Relaxed structures from a DFT study of Pb on Zr's site in HfZrO4 (P21)

They can include metastable forms and reference structures, such as a clean host or a free molecule. Learned potentials proposed many of the starting structures, and made any amorphous part.

A periodic cell (Hf16O64PbZr15, charge +1, net moment 1 μB), relaxed in HSE06:
96
Lattice="-0.0046 0 10.5321 10.0993 0 5.2652 -0.0023 10.1551 5.266" pbc="T T T"
O 2.169 0.505 1.889
Pb 1.003 2.379 2.605
O 5.234 1.278 3.895
O 0.197 6.363 3.851
O 0.032 1.131 4.015
O 0.071 3.871 4.201
O 7.907 0.743 4.549
O 2.79 0.869 4.486
Hf 3.937 2.454 5.254
Hf 1.158 -0.001 5.466
Hf 1.18 5.106 5.453
O 7.184 3.225 5.943
O 2.215 3.292 5.887
O 2.154 8.26 5.936
O 9.829 1.198 6.442
O 4.886 1.237 6.514
O 4.857 6.317 6.466
O 4.873 3.779 6.727
O 7.207 0.685 7.202
O 2.221 0.778 7.159
O 2.189 5.796 7.193
O 7.206 5.762 7.182
Zr 1.18 7.629 7.739
Zr 6.234 7.595 7.748
Zr 6.288 2.532 7.751
Zr 1.186 2.551 7.763
Zr 3.865 5.09 8.085
Zr 8.923 5.078 8.082
Zr 3.87 10.143 8.079
O 7.969 3.225 8.591
O 2.872 8.347 8.625
O 7.905 8.348 8.621
O 2.876 3.284 8.687
O 0.184 1.285 9.126
O 5.237 1.255 9.119
O 0.168 6.341 9.135
O 5.222 6.344 9.13
O 5.306 3.806 9.309
O 0.186 8.84 9.341
O 5.223 8.887 9.34
O 0.228 3.804 9.355
O 7.828 0.731 9.838
O 2.849 0.778 9.823
O 7.916 5.839 9.8
O 2.834 5.854 9.807
Hf 4.024 2.504 10.301
Hf 8.89 2.519 10.441
Hf 3.846 7.629 10.357
Hf 8.935 7.611 10.366
Hf 6.26 5.104 10.702
Hf 1.11 5.178 10.7
Hf 6.253 10.131 10.698
O 7.273 3.308 11.268
O 2.205 8.418 11.257
O 7.254 8.357 11.252
O 2.477 3.484 11.36
O 4.88 6.392 11.738
O 4.862 1.281 11.765
O 9.914 1.283 11.804
O 9.905 6.344 11.755
O 5.016 3.884 11.924
O 9.953 3.806 12.023
O 4.87 8.891 11.959
O 9.906 8.855 11.955
O 7.24 5.841 12.449
O 2.187 5.92 12.393
O 7.217 0.754 12.466
O 2.876 3.395 12.748
Zr 6.218 2.55 13.021
Zr 6.232 7.647 13.002
Zr 1.166 7.652 13.011
Zr 3.919 5.229 13.223
Zr 8.903 0.016 13.347
Zr 8.908 5.091 13.335
Zr 8.858 10.089 13.347
Zr 3.856 10.132 13.353
O 7.874 3.31 13.912
O 7.908 8.324 13.906
O 2.868 8.352 13.892
O 5.274 6.354 14.389
O 4.968 3.799 14.572
O 0.163 8.894 14.585
O 5.216 8.882 14.613
O 2.853 5.772 15.009
O 7.901 5.799 15.114
Hf 8.924 2.552 15.625
Hf 3.863 7.581 15.638
Hf 8.903 7.615 15.648
Hf 6.204 5.045 15.966
Hf 1.174 10.118 15.959
Hf 6.214 10.12 16.003
O 7.229 8.348 16.533
O 9.897 6.397 17.03
O 9.871 3.87 17.126
O 4.846 8.858 17.233
O 9.908 8.911 17.217

A periodic cell (Hf16O64PbZr15), relaxed in HSE06 with forces of up to 0.12 eV/Å left:
96
Lattice="-0.0046 0 10.5321 10.0993 0 5.2652 -0.0023 10.1551 5.266" pbc="T T T"
O 2.178 0.611 1.915
Pb 1.206 2.51 2.459
O 2.933 3.255 3.349
O 0.167 1.278 3.871
O 5.241 1.278 3.866
O 0.178 6.362 3.85
O 0.145 3.845 4.106
O 2.863 0.738 4.556
O 7.913 0.732 4.557
O 2.859 5.815 4.553
Hf 3.879 2.535 5.118
Hf 1.182 0.004 5.441
Hf 6.228 0.003 5.436
Hf 1.173 5.09 5.441
O 2.186 3.277 5.968
O 7.229 3.265 5.966
O 2.175 8.323 5.953
O 9.894 1.247 6.457
O 4.86 1.27 6.484
O 4.861 6.35 6.47
O 4.869 3.813 6.681
O 2.174 0.723 7.189
O 7.213 0.715 7.193
O 2.168 5.798 7.197
O 7.218 5.793 7.191
Zr 1.178 2.549 7.735
Zr 6.237 2.549 7.734
Zr 1.183 7.63 7.73
Zr 6.234 7.615 7.732
Zr 3.867 0.007 8.066
Zr 3.863 5.086 8.065
Zr 8.915 5.088 8.071
Zr 3.886 10.149 8.078
O 2.881 3.259 8.6
O 7.921 3.259 8.607
O 2.885 8.323 8.605
O 7.923 8.338 8.604
O 0.175 1.276 9.111
O 5.232 1.277 9.122
O 0.177 6.36 9.118
O 5.226 6.353 9.117
O 0.184 3.819 9.318
O 5.24 3.816 9.32
O 0.185 8.899 9.322
O 5.239 8.888 9.325
O 2.857 0.739 9.821
O 7.913 0.732 9.824
O 2.859 5.813 9.826
O 7.903 5.822 9.824
Hf 3.888 2.541 10.352
Hf 8.908 2.552 10.378
Hf 3.868 7.615 10.361
Hf 8.918 7.618 10.36
Hf 6.226 0.003 10.704
Hf 1.166 5.093 10.697
Hf 6.222 5.085 10.701
O 2.206 3.299 11.205
O 7.229 3.284 11.245
O 2.185 8.352 11.235
O 7.237 8.356 11.24
O 4.853 1.279 11.749
O 9.908 1.277 11.739
O 4.858 6.356 11.741
O 9.904 6.351 11.742
O 4.874 3.824 11.943
O 4.867 8.892 11.945
O 9.91 8.881 11.939
O 9.916 3.814 11.962
O 7.216 0.728 12.455
O 2.165 5.802 12.456
O 7.216 5.804 12.457
Zr 6.22 2.553 13.004
Zr 1.177 7.625 12.998
Zr 6.228 7.627 12.997
Zr 8.91 0.009 13.325
Zr 3.865 5.102 13.322
Zr 8.914 5.089 13.33
Zr 8.9 10.151 13.32
O 7.917 3.264 13.875
O 2.873 8.341 13.87
O 7.924 8.335 13.872
O 5.226 6.357 14.38
O 5.227 3.819 14.589
O 0.176 8.889 14.58
O 5.235 8.894 14.589
O 7.907 5.815 15.094
Hf 8.915 2.543 15.617
Hf 3.869 7.615 15.625
Hf 8.92 7.624 15.628
Hf 1.169 10.137 15.942
Hf 6.223 5.077 15.966
O 7.238 8.357 16.506
O 9.904 6.362 17.006
O 9.889 3.831 17.187
O 4.869 8.888 17.211
O 9.918 8.896 17.209

A periodic cell (Hf16O64PbZr15, charge -1, net moment 1 μB), relaxed in HSE06 with forces of up to 0.17 eV/Å left:
96
Lattice="-0.0046 0 10.5321 10.0993 0 5.2652 -0.0023 10.1551 5.266" pbc="T T T"
O 2.166 0.477 1.902
Pb 1.247 2.511 2.502
O 3.063 3.29 3.362
O 5.238 1.285 3.882
O 0.179 6.373 3.85
O 0.099 1.22 3.953
O 0.063 3.893 4.163
O 7.894 0.727 4.55
O 2.846 0.751 4.552
O 2.862 5.807 4.561
Hf 3.891 2.561 5.113
Hf 1.152 0.021 5.44
Hf 6.221 0.011 5.443
Hf 1.162 5.095 5.446
O 2.166 3.267 5.945
O 2.135 8.26 5.924
O 7.2 3.239 5.966
O 9.84 1.206 6.435
O 4.845 1.27 6.492
O 4.854 6.351 6.475
O 4.86 3.82 6.674
O 2.153 0.714 7.188
O 7.193 0.702 7.203
O 2.153 5.782 7.207
O 7.213 5.794 7.202
Zr 6.229 2.545 7.734
Zr 1.176 2.556 7.74
Zr 1.179 7.633 7.729
Zr 6.228 7.619 7.734
Zr 3.851 0.016 8.069
Zr 8.901 0.003 8.066
Zr 3.855 5.092 8.065
Zr 8.921 5.077 8.068
Zr 3.87 10.148 8.088
O 2.906 3.246 8.559
O 7.91 3.249 8.603
O 2.891 8.302 8.601
O 7.912 8.342 8.601
O 0.17 1.283 9.123
O 5.214 1.279 9.126
O 0.167 6.356 9.117
O 5.222 6.358 9.119
O 0.203 3.818 9.298
O 5.242 3.826 9.317
O 0.187 8.875 9.315
O 5.229 8.894 9.328
O 2.838 0.747 9.822
O 7.854 0.735 9.827
O 2.854 5.826 9.817
O 7.888 5.838 9.823
Hf 3.881 2.557 10.347
Hf 8.896 2.541 10.386
Hf 3.854 7.616 10.362
Hf 8.909 7.618 10.36
Hf 6.197 0.006 10.71
Hf 1.155 5.094 10.698
Hf 6.22 5.092 10.705
O 2.234 3.357 11.137
O 2.172 8.357 11.23
O 7.222 8.353 11.237
O 7.227 3.293 11.253
O 9.889 6.346 11.743
O 4.861 6.367 11.737
O 4.829 1.29 11.761
O 9.883 1.289 11.779
O 4.886 3.837 11.937
O 4.853 8.896 11.947
O 9.89 8.863 11.941
O 9.917 3.815 11.978
O 7.191 0.727 12.459
O 2.165 5.814 12.46
O 7.211 5.81 12.465
Zr 6.213 2.566 13.018
Zr 1.163 7.639 12.991
Zr 6.221 7.637 12.998
Zr 8.893 0.028 13.336
Zr 3.869 5.104 13.331
Zr 8.914 5.085 13.328
O 7.933 3.253 13.871
O 2.867 8.343 13.867
O 7.915 8.335 13.875
O 5.225 6.372 14.388
O 5.302 3.836 14.592
O 0.16 8.896 14.572
O 5.218 8.902 14.589
O 7.911 5.811 15.102
Hf 8.921 2.557 15.632
Hf 3.856 7.612 15.626
Hf 8.914 7.625 15.627
Hf 6.231 5.081 15.975
Hf 1.15 10.13 15.955
O 7.219 8.348 16.502
O 9.911 6.397 17.016
O 9.798 3.888 17.104
O 4.847 8.885 17.211
O 9.898 8.916 17.201

A periodic cell (Hf16O64PbZr15, charge -2), relaxed in HSE06 with forces of up to 0.18 eV/Å left:
96
Lattice="-0.0046 0 10.5321 10.0993 0 5.2652 -0.0023 10.1551 5.266" pbc="T T T"
O 2.172 0.355 1.882
Pb 1.266 2.522 2.538
O 3.18 3.346 3.394
O 0.186 6.379 3.845
O 5.238 1.291 3.888
O 0.031 1.155 4.027
O -0.003 3.929 4.215
O 7.873 0.725 4.535
O 2.832 0.767 4.541
O 2.87 5.807 4.568
Hf 3.911 2.579 5.106
Hf 1.136 0.027 5.44
Hf 6.215 0.015 5.446
Hf 1.162 5.093 5.448
O 2.162 3.258 5.927
O 2.11 8.203 5.899
O 7.194 3.22 5.97
O 9.787 1.154 6.407
O 4.84 1.267 6.496
O 4.854 6.352 6.479
O 4.865 3.827 6.667
O 2.145 0.708 7.186
O 7.18 0.692 7.206
O 2.152 5.767 7.212
O 7.218 5.799 7.21
Zr 6.229 2.538 7.734
Zr 1.181 2.556 7.747
Zr 1.184 7.628 7.727
Zr 6.229 7.622 7.736
Zr 3.842 0.021 8.071
Zr 8.904 0.005 8.07
Zr 3.86 5.093 8.066
Zr 8.929 5.066 8.066
Zr 3.858 10.143 8.092
O 2.932 3.236 8.523
O 7.903 3.245 8.6
O 2.903 8.285 8.598
O 7.91 8.345 8.6
O 0.17 1.283 9.129
O 5.199 1.279 9.121
O 0.163 6.348 9.11
O 5.225 6.361 9.116
O 0.226 3.814 9.29
O 5.25 3.833 9.315
O 0.198 8.849 9.311
O 5.228 8.895 9.331
O 7.796 0.748 9.818
O 2.823 0.758 9.82
O 2.851 5.848 9.8
O 7.88 5.856 9.821
Hf 3.882 2.567 10.344
Hf 8.889 2.528 10.394
Hf 3.852 7.614 10.363
Hf 8.909 7.613 10.358
Hf 6.178 0.009 10.714
Hf 1.157 5.094 10.698
Hf 6.226 5.096 10.706
O 2.285 3.427 11.078
O 2.173 8.363 11.227
O 7.223 8.355 11.236
O 7.236 3.304 11.264
O 9.885 6.334 11.74
O 4.878 6.375 11.727
O 4.817 1.295 11.767
O 9.87 1.295 11.809
O 4.909 3.844 11.936
O 9.883 8.838 11.947
O 9.933 3.812 11.995
O 4.85 8.898 11.951
O 7.182 0.722 12.457
O 2.177 5.832 12.459
O 7.219 5.815 12.471
Zr 6.219 2.571 13.025
Zr 1.162 7.647 12.986
Zr 6.222 7.642 12.996
Zr 8.888 0.04 13.344
Zr 3.882 5.108 13.336
Zr 8.921 5.073 13.324
O 7.96 3.236 13.865
O 2.867 8.349 13.867
O 7.912 8.336 13.879
O 5.233 6.383 14.395
O 5.397 3.846 14.592
O 0.151 8.897 14.567
O 5.214 8.907 14.587
O 7.919 5.809 15.105
Hf 8.933 2.557 15.641
Hf 3.853 7.608 15.623
Hf 8.915 7.623 15.626
Hf 6.246 5.086 15.985
Hf 1.136 10.122 15.966
O 7.211 8.342 16.498
O 9.732 3.944 17.04
O 9.921 6.422 17.02
O 4.838 8.877 17.212
O 9.889 8.926 17.194

A periodic cell (Hf16O64PbZr15, charge +1, net moment 1 μB), relaxed in HSE06 with forces of up to 0.20 eV/Å left:
96
Lattice="-0.0046 0 10.5321 10.0993 0 5.2652 -0.0023 10.1551 5.266" pbc="T T T"
O 2.192 0.623 1.848
Pb 1.213 2.517 2.468
O 2.936 3.26 3.347
O 5.239 1.274 3.845
O 0.178 6.354 3.843
O 0.175 1.279 3.874
O 0.146 3.845 4.103
O 2.855 5.82 4.549
O 2.851 0.739 4.558
O 7.932 0.736 4.557
Hf 3.882 2.542 5.108
Hf 1.171 5.089 5.435
O 2.162 8.34 5.947
O 2.191 3.275 5.98
O 7.23 3.263 5.968
O 4.871 1.258 6.453
O 9.845 1.25 6.496
O 4.857 6.347 6.467
O 4.869 3.804 6.68
O 7.189 0.695 7.203
O 2.17 5.799 7.195
O 7.221 5.798 7.184
O 2.203 0.728 7.27
Zr 6.243 2.542 7.729
Zr 1.175 2.572 7.737
Zr 1.185 7.62 7.736
Zr 6.232 7.616 7.724
Zr 3.871 5.092 8.049
Zr 8.879 0.003 8.087
Zr 8.918 5.081 8.057
Zr 3.885 10.143 8.08
O 2.888 3.239 8.625
O 7.926 3.249 8.602
O 2.876 8.329 8.604
O 7.911 8.347 8.601
O 0.211 1.267 9.15
O 5.182 1.284 9.118
O 0.18 6.363 9.12
O 5.226 6.357 9.109
O 0.19 3.821 9.311
O 5.263 3.838 9.31
O 0.183 8.904 9.337
O 5.229 8.89 9.319
O 7.905 0.744 9.831
O 2.788 0.768 9.824
O 2.865 5.807 9.817
O 7.906 5.817 9.811
Hf 3.939 2.641 10.376
Hf 8.913 2.558 10.38
Hf 3.865 7.605 10.35
Hf 8.901 7.591 10.351
Hf 6.224 0.002 10.705
Hf 1.171 5.096 10.698
Hf 6.235 5.1 10.701
Hf 6.247 10.15 10.68
Hf 1.173 10.152 10.714
O 2.216 3.312 11.216
O 7.23 3.288 11.242
O 7.236 8.343 11.232
O 2.201 8.371 11.245
O 4.824 1.278 11.714
O 4.862 6.357 11.739
O 9.908 6.352 11.74
O 9.925 1.28 11.758
O 4.881 3.834 11.937
O 4.889 8.878 11.928
O 9.914 3.819 11.956
O 9.887 8.876 11.956
O 2.174 5.814 12.449
O 7.207 0.731 12.455
O 7.225 5.806 12.452
Zr 6.232 2.558 13.005
Zr 1.186 7.62 13.003
Zr 6.246 7.611 13
Zr 8.904 0.006 13.323
Zr 3.866 5.111 13.326
Zr 8.922 5.095 13.329
Zr 3.939 10.118 13.256
O 7.925 3.259 13.873
O 7.923 8.334 13.882
O 2.881 8.353 13.869
O 5.227 6.362 14.383
O 5.234 3.822 14.582
O 0.152 8.874 14.582
O 5.226 8.904 14.588
O 7.909 5.813 15.089
Hf 8.913 2.559 15.621
Hf 3.856 7.612 15.625
Hf 8.92 7.619 15.638
Hf 6.225 5.079 15.964
Hf 1.021 10.097 16.005
O 7.236 8.365 16.503
O 9.91 6.359 17.006
O 9.9 3.825 17.18
O 4.862 8.892 17.208
O 9.925 8.896 17.221

A periodic cell (Hf16O64PbZr15, charge +2), relaxed in DD-RSH-CAM:
96
Lattice="-0.0046 0 10.5321 10.0993 0 5.2652 -0.0023 10.1551 5.266" pbc="T T T"
O 2.298 0.869 1.792
Pb 1.138 2.47 2.593
O 2.858 3.32 3.324
O 5.206 1.266 3.834
O 0.16 6.33 3.817
O 0.119 1.221 3.884
O 0.124 3.814 4.139
O 2.809 0.794 4.513
O 7.892 0.765 4.534
O 2.818 5.853 4.506
Hf 3.865 2.519 5.11
Hf 1.181 5.08 5.44
O 7.297 3.324 5.988
O 2.233 8.416 6.002
O 2.234 3.323 6.097
O 4.878 1.272 6.44
O 9.909 1.246 6.452
O 4.869 6.337 6.464
O 4.864 3.8 6.711
O 2.215 5.857 7.149
O 2.192 0.781 7.166
O 7.237 0.751 7.16
O 7.233 5.804 7.176
Zr 1.04 2.5 7.666
Zr 6.258 2.546 7.695
Zr 1.205 7.632 7.728
Zr 6.255 7.607 7.75
Zr 3.91 5.169 8.027
Zr 8.912 5.068 8.058
Zr 3.884 10.141 8.063
O 7.935 3.263 8.593
O 2.841 8.433 8.627
O 7.912 8.356 8.636
O 2.672 3.35 8.89
O 0.17 1.262 9.107
O 5.255 1.258 9.068
O 0.148 6.364 9.088
O 5.22 6.354 9.098
O 0.09 3.845 9.29
O 5.209 3.803 9.291
O 0.164 8.876 9.338
O 5.225 8.889 9.339
O 2.811 5.948 9.71
O 2.897 0.727 9.779
O 7.895 0.724 9.804
O 7.887 5.817 9.789
O 2.351 3.422 10.296
Hf 4.115 2.374 10.371
Hf 8.853 2.523 10.373
Hf 3.864 7.631 10.359
Hf 8.923 7.595 10.367
Hf 1.118 5.208 10.577
Hf 6.217 5.068 10.686
Hf 1.183 10.122 10.704
Hf 6.238 10.137 10.697
O 7.182 3.269 11.228
O 2.213 8.381 11.265
O 7.275 8.375 11.266
O 4.968 1.195 11.74
O 9.915 1.267 11.731
O 4.857 6.334 11.71
O 9.931 6.34 11.724
O 0.038 3.816 11.912
O 4.818 3.754 11.945
O 9.864 3.795 11.938
O 4.89 8.875 11.957
O 9.956 8.881 11.962
O 2.192 5.778 12.346
O 7.276 0.734 12.445
O 7.207 5.807 12.415
Zr 6.236 2.52 13.027
Zr 1.183 7.59 13.002
Zr 6.221 7.604 12.994
Zr 3.859 5.111 13.31
Zr 8.873 5.083 13.31
Zr 3.845 10.126 13.303
Zr 8.878 10.114 13.302
O 7.876 3.285 13.874
O 2.851 8.347 13.874
O 7.881 8.361 13.895
O 5.21 6.349 14.367
O 5.188 3.808 14.608
O 0.179 8.868 14.61
O 5.215 8.878 14.602
O 7.875 5.845 15.053
Hf 8.915 2.516 15.605
Hf 3.863 7.614 15.622
Hf 8.911 7.618 15.619
Hf 1.192 10.146 15.936
Hf 6.227 5.072 15.95
Hf 6.286 10.067 15.97
O 7.27 8.347 16.545
O 9.885 6.355 16.979
O 4.898 8.853 17.243
O 9.945 8.879 17.237
Zr 8.905 10.119 18.605

A periodic cell (Hf16O64PbZr15, charge +1, net moment 1 μB), relaxed in DD-RSH-CAM with forces of up to 0.27 eV/Å left:
96
Lattice="-0.0046 0 10.5321 10.0993 0 5.2652 -0.0023 10.1551 5.266" pbc="T T T"
O 2.195 0.536 1.868
Pb 1.012 2.365 2.6
O 0.179 6.355 3.834
O 5.219 1.274 3.877
O 0.021 1.121 3.996
O 0.058 3.864 4.213
O 7.89 0.761 4.535
O 2.781 0.88 4.476
Hf 3.934 2.443 5.262
Hf 1.184 5.094 5.451
O 2.23 3.309 5.897
O 7.2 3.241 5.962
O 2.17 8.275 5.954
O 9.849 1.193 6.43
O 4.904 1.225 6.5
O 4.87 6.308 6.452
O 4.886 3.769 6.744
O 2.241 0.802 7.144
O 7.229 0.706 7.19
O 2.207 5.815 7.176
O 7.223 5.781 7.169
Zr 1.186 7.613 7.747
Zr 1.188 2.539 7.769
Zr 6.291 2.521 7.756
Zr 6.24 7.582 7.755
Zr 3.86 5.078 8.08
Zr 8.918 5.065 8.082
Zr 3.869 10.133 8.079
O 7.947 3.249 8.607
O 2.852 8.372 8.639
O 7.884 8.371 8.639
O 2.858 3.301 8.694
O 5.214 1.249 9.098
O 0.168 1.277 9.108
O 0.154 6.328 9.12
O 5.204 6.336 9.113
O 5.291 3.794 9.326
O 0.209 3.795 9.367
O 0.173 8.827 9.36
O 5.208 8.88 9.362
O 2.831 0.79 9.804
O 7.807 0.754 9.82
O 2.812 5.874 9.785
O 7.897 5.857 9.786
Hf 4.011 2.483 10.298
Hf 8.884 2.507 10.439
Hf 3.836 7.619 10.36
Hf 8.93 7.599 10.371
Hf 6.263 5.089 10.701
Hf 1.11 5.171 10.693
Hf 1.159 10.148 10.728
Hf 6.26 10.12 10.697
O 7.296 3.33 11.285
O 2.486 3.503 11.346
O 2.226 8.44 11.275
O 7.277 8.379 11.276
O 4.879 1.274 11.75
O 9.917 6.337 11.742
O 4.887 6.38 11.729
O 9.927 1.277 11.788
O 5.034 3.879 11.949
O 9.971 3.803 12.041
O 9.925 8.849 11.978
O 4.89 8.88 11.983
O 2.207 5.943 12.372
O 7.256 5.859 12.437
O 7.239 0.774 12.45
O 2.859 3.414 12.733
Zr 6.225 2.538 13.023
Zr 1.17 7.64 13.014
Zr 6.239 7.635 13.008
Zr 3.92 5.221 13.215
Zr 8.899 0.005 13.345
Zr 8.902 5.077 13.329
Zr 3.85 10.118 13.343
Zr 8.855 10.075 13.341
O 7.855 3.327 13.926
O 7.888 8.346 13.925
O 2.847 8.37 13.907
O 5.259 6.352 14.371
O 4.956 3.798 14.592
O 0.148 8.885 14.603
O 5.199 8.877 14.632
O 2.838 5.787 14.992
O 7.885 5.815 15.099
Hf 8.917 2.542 15.629
Hf 3.857 7.569 15.641
Hf 8.896 7.603 15.652
Hf 6.207 5.035 15.962
Hf 1.182 10.104 15.959
Hf 6.219 10.109 16.001
O 7.247 8.364 16.552
O 9.912 6.392 17.014
O 9.883 3.864 17.142
O 9.926 8.908 17.239
O 4.864 8.851 17.257

A periodic cell (Hf16O64PbZr15), relaxed in DD-RSH-CAM with forces of up to 0.23 eV/Å left:
96
Lattice="-0.0046 0 10.5321 10.0993 0 5.2652 -0.0023 10.1551 5.266" pbc="T T T"
O 2.203 0.644 1.898
Pb 1.206 2.495 2.454
O 2.896 3.277 3.365
O 0.155 1.275 3.843
O 5.223 1.27 3.842
O 0.159 6.354 3.827
O 0.126 3.84 4.127
O 2.844 0.757 4.54
O 7.893 0.753 4.54
O 2.838 5.833 4.535
Hf 3.873 2.521 5.117
Hf 1.176 5.075 5.441
O 2.204 3.297 5.985
O 7.249 3.285 5.984
O 2.194 8.343 5.971
O 9.915 1.239 6.436
O 4.88 6.342 6.448
O 4.879 1.262 6.462
O 4.886 3.804 6.703
O 2.198 0.748 7.171
O 7.237 0.74 7.176
O 2.192 5.821 7.18
O 7.242 5.817 7.174
Zr 1.182 2.534 7.738
Zr 6.24 2.535 7.735
Zr 1.187 7.614 7.732
Zr 6.238 7.601 7.734
Zr 3.86 5.071 8.062
Zr 8.911 5.074 8.071
Zr 3.883 10.135 8.076
O 2.858 3.283 8.615
O 7.897 3.283 8.624
O 2.861 8.348 8.622
O 7.899 8.363 8.621
O 0.157 1.267 9.087
O 5.214 1.269 9.098
O 5.208 6.345 9.093
O 0.16 6.351 9.096
O 0.166 3.81 9.341
O 5.221 3.808 9.342
O 0.166 8.892 9.342
O 5.219 8.881 9.347
O 2.838 0.76 9.803
O 7.895 0.753 9.806
O 2.84 5.833 9.808
O 7.882 5.843 9.807
Hf 3.882 2.527 10.351
Hf 8.904 2.538 10.379
Hf 3.863 7.601 10.362
Hf 8.913 7.604 10.363
Hf 1.172 5.077 10.695
Hf 6.227 5.07 10.7
Hf 1.183 10.147 10.705
Hf 6.23 10.144 10.7
O 2.226 3.316 11.227
O 7.25 3.304 11.263
O 2.204 8.373 11.252
O 7.256 8.377 11.258
O 4.873 1.272 11.727
O 9.927 1.27 11.717
O 4.875 6.347 11.721
O 9.922 6.343 11.722
O 4.891 3.815 11.968
O 9.934 3.806 11.988
O 4.885 8.883 11.969
O 9.929 8.873 11.963
O 7.241 0.753 12.437
O 2.188 5.826 12.439
O 7.241 5.827 12.441
Zr 6.225 2.539 13.007
Zr 1.18 7.611 13
Zr 6.231 7.612 12.999
Zr 3.861 5.085 13.32
Zr 8.911 5.074 13.329
Zr 3.861 10.148 13.329
Zr 8.898 10.139 13.317
O 7.894 3.288 13.894
O 2.848 8.365 13.887
O 7.9 8.361 13.888
O 5.206 6.349 14.356
O 5.207 3.811 14.61
O 0.157 8.881 14.602
O 5.215 8.886 14.611
O 7.888 5.836 15.077
Hf 8.913 2.528 15.621
Hf 3.864 7.6 15.626
Hf 8.916 7.609 15.629
Hf 1.175 10.123 15.942
Hf 6.228 5.062 15.964
Hf 6.229 10.145 15.968
O 7.258 8.377 16.523
O 9.924 6.353 16.985
O 9.91 3.821 17.216
O 4.887 8.88 17.234
O 9.935 8.889 17.232
Zr 8.905 10.15 18.589

A periodic cell (Hf16O64PbZr15, charge -1, net moment 1 μB), relaxed in DD-RSH-CAM with forces of up to 0.17 eV/Å left:
96
Lattice="-0.0046 0 10.5321 10.0993 0 5.2652 -0.0023 10.1551 5.266" pbc="T T T"
O 2.194 0.507 1.882
Pb 1.246 2.492 2.503
O 3.033 3.316 3.382
O 0.16 6.365 3.826
O 0.082 1.21 3.931
O 5.221 1.277 3.858
O 0.043 3.89 4.183
O 2.829 0.769 4.537
O 7.876 0.75 4.534
O 2.84 5.828 4.544
Hf 3.886 2.547 5.111
Hf 1.153 0.01 5.436
Hf 1.165 5.08 5.446
O 2.152 8.278 5.942
O 2.184 3.286 5.962
O 7.22 3.258 5.983
O 9.859 1.194 6.416
O 4.864 1.262 6.47
O 4.873 6.343 6.453
O 4.875 3.809 6.696
O 2.176 0.739 7.17
O 7.216 0.726 7.186
O 2.177 5.805 7.189
O 7.236 5.818 7.185
Zr 1.177 2.541 7.744
Zr 6.232 2.53 7.735
Zr 1.181 7.616 7.731
Zr 6.232 7.604 7.736
Zr 3.848 0.002 8.066
Zr 3.853 5.078 8.062
Zr 8.916 5.062 8.065
Zr 3.867 10.134 8.086
O 2.882 3.27 8.573
O 7.884 3.274 8.619
O 2.866 8.328 8.617
O 7.888 8.367 8.618
O 0.152 1.274 9.101
O 5.196 1.272 9.101
O 0.15 6.346 9.095
O 5.204 6.35 9.095
O 0.186 3.808 9.32
O 5.223 3.819 9.338
O 0.17 8.865 9.335
O 5.21 8.886 9.351
O 2.819 0.768 9.802
O 7.832 0.756 9.809
O 2.834 5.844 9.799
O 7.867 5.86 9.807
Hf 3.876 2.542 10.345
Hf 8.891 2.525 10.386
Hf 3.848 7.602 10.362
Hf 8.905 7.605 10.362
Hf 1.159 5.079 10.697
Hf 6.224 5.077 10.705
Hf 6.224 10.153 10.706
O 2.258 3.375 11.159
O 2.19 8.38 11.246
O 7.248 3.313 11.272
O 7.242 8.374 11.255
O 4.851 1.285 11.74
O 9.907 6.337 11.722
O 4.88 6.36 11.716
O 9.902 1.281 11.759
O 4.903 3.828 11.963
O 9.935 3.807 12.002
O 4.871 8.889 11.971
O 9.908 8.854 11.966
O 7.216 0.753 12.442
O 2.189 5.839 12.444
O 7.236 5.833 12.449
Zr 6.219 2.554 13.022
Zr 1.165 7.625 12.993
Zr 6.224 7.622 13
Zr 8.892 0.015 13.335
Zr 3.867 5.092 13.329
Zr 8.912 5.07 13.327
Zr 8.895 10.145 13.33
O 7.914 3.277 13.89
O 2.842 8.368 13.883
O 7.891 8.359 13.891
O 5.207 6.365 14.364
O 5.283 3.825 14.613
O 0.141 8.888 14.593
O 5.199 8.895 14.61
O 7.892 5.83 15.086
Hf 8.92 2.543 15.637
Hf 3.851 7.598 15.627
Hf 8.91 7.611 15.628
Hf 6.235 5.065 15.974
Hf 1.157 10.116 15.955
Hf 6.2 10.149 15.975
O 7.238 8.369 16.519
O 9.931 6.391 16.993
O 9.817 3.879 17.128
O 4.867 8.877 17.235
O 9.916 8.909 17.224
